Calculations on the band of the torsion of CH3 bonded to C (mixed with the Hf-N stretch of N bonded to two C and Hf; one mode per cell) at the reacting site after the step (O)2Hf(NEtMe)2* + H2O → (O)2Hf(NEtMe)(OH)* + HNEtMe (earlier: Hf(NEtMe)4 binds at O-H and loses NEtMe as HNEtMe, then the grafted group loses NEtMe as HNEtMe to another O-H) on a-SiO2 terminated by OH at an areal density of 4.1 nm⁻² (computational cell 1.5 nm² in area) with rev-vdW-DF2 (remark: such values missed their lab check in r2SCAN+rVV10; one small patch, and a learned potential made the glass; the product may have lower forms) yield a ν̃_harm of 293 cm-1. Calculations on the band of the rock of CH3 bonded to C (mixed with the symmetric Mo-N stretch of N bonded to C and Mo; the highest in wavenumber of 5 such; one mode per cell) at the reacting site after the step Si-H* + Mo(NtBu)2(NMe2)2 → Si-Mo(NtBu)2(NMe2)* + HNMe2 on H/Si(100)-(2×1) at 1 ML coverage (one H on each dimerized Si) (computational cell 1.2 nm² in area) with r2SCAN+rVV10 (remark: the product may have lower forms) yield a ν̃_harm of 1162 cm-1 and a harmonic band position after H → D exchange of 1038 cm-1. With DFT-PBEsol, we obtain for the band of the C-O stretch of O bonded to C and two Mo (the lower in wavenumber of 2 such; one mode per cell) at the reacting site after the step CoCp(CO)2 → Co(C5H5)(CO)* + CO* on clean Mo(110) (computational cell 1.1 nm² in area) (remark: such values missed their lab check in r2SCAN+rVV10; the product may have lower forms) a ν̃_harm of 1098 cm-1. With RPBE at r2SCAN's lattice, we obtain for Be on Ga's site next to P on N's site in wurtzite GaN [P63mc] (charge 0, Cs symmetry, local vibrational mode: the 2nd highest of 6, mostly of atoms other than the defect's Be, in a phonon gap) (remark: its lab check passed, but had no case like this) a ν_harm of 445 cm-1. Calculations on the Va_Ga-H_i associate in zinc-blende gallium(III) antimonide [F-43m, no. 216] (charge -2, C3v symmetry, local vibrational mode: the highest of 2, mainly a stretch of Sb-H) with HSE06 at r2SCAN's lattice yield a harmonic vibrational frequency (64-site supercell, single k-point) of 1893 cm-1. With rev-vdW-DF2, we obtain for the band of the antisymmetric C-H stretch of CH3 bonded to Ru and Si (2 modes per cell) at the reacting site after the step SiHMe3 → SiMe3* + H* on bare Ru(0001) (1.0 nm² cell) (remark: such values missed their lab check in r2SCAN+rVV10; the product may have lower forms) an intensity-weighted mean harmonic frequency of 3016 cm-1. With rev-vdW-DF2, we obtain for the band of the antisymmetric C-H stretch of CH3 bonded to C (4 modes per cell) at the reacting site before the step O-AlMe(OiPr)* + H2O → O-Al(OH)(OiPr)* + CH4 (earlier: AlMe2(OiPr) monomer binds at O-H and loses Me as CH4) on a-InGaZnO4 terminated by OH at an areal density of 6.9 nm⁻² (computational cell 1.2 nm² in area) (remark: such values missed their lab check in r2SCAN+rVV10; one small patch, and a learned potential made the glass) an intensity-weighted mean harmonic frequency of 3009 cm-1. With DFT-r2SCAN, we obtain for the Ti_Hf-H_i associate in HfO2 (hafnium(IV) oxide) [Pca2_1, no. 29] (charge +1, C1 symmetry, local vibrational mode: the highest of 3, mainly a stretch of O-H) (remark: rough, as the stretch pulls hard on its neighbours) a ν_harm of 3475 cm-1, a harmonic LVM frequency ω after D-for-H substitution at the defect of 2528 cm-1 and a harmonic wavenumber after ¹⁶O → ¹⁸O isotopic substitution of one oxygen atom 0.98 Å from the defect's hydrogen of 3464 cm-1. Calculations on the band of the symmetric C-H stretch of CH3 bonded to C (one mode per cell) at the reacting site before the step Et* + H* → C2H6 (earlier: C2H6 dissociates at a bond to H) on clean Ir(111) (computational cell 1.0 nm² in area) with rev-vdW-DF2 (remark: such values missed their lab check in r2SCAN+rVV10) yield a ν̃_harm of 2865 cm-1. With rev-vdW-DF2, we obtain for the band of the antisymmetric Hf-O stretch of O bonded to two Al and Hf (mixed with the skeletal bend at Al bonded to six O; one mode per cell) at the reacting site before the step O-H* + (O)2HfCl2* → (O)3HfCl* + HCl (earlier: HfCl4 binds at O-H and loses Cl as HCl, then the grafted group loses Cl as HCl to another O-H) on hydroxylated alpha-Al2O3 (0001) carrying 15.3 × 10¹⁴ bridging OH/cm² (computational cell 1.4 nm² in area) (remark: such values missed their lab check in r2SCAN+rVV10; less sure, as it couples to atoms that were held) a ν̃_harm of 762 cm-1. With rev-vdW-DF2, we obtain for the band of the symmetric Si-N stretch of N bonded to Hf and two Si (one mode per cell) at the reacting site before the step N-H* + N-Hf(NH2)3* → (N)2Hf(NH2)2* + NH3 (earlier: HfCl4 binds at N-H and loses Cl as HCl, then NH3 replaces the grafted group's Cl with NH2, releasing HCl (three times)) on (0001) surface of β-Si3N4 bearing 6.0 NH2 and 6.0 NH per square nanometer (computational cell 1.5 nm² in area) (remark: such values missed their lab check in r2SCAN+rVV10) a ν̃_harm of 815 cm-1.